Calculated properties

At the r2SCAN+rVV10 level, one Mn atom on free-standing monolayer h-BN with a single N vacancy (remark: this method missed its lab check; the top is a crossing of two electronic states) shows an ETS (through-sheet penetration, free atom = 0) of 0.37 eV, a transition-state energy for passing through the sheet, relative to bulk Mn of 3.83 eV and a saddle-point energy for permeation through the sheet, relative to an adatom on the pristine sheet of 0.54 eV.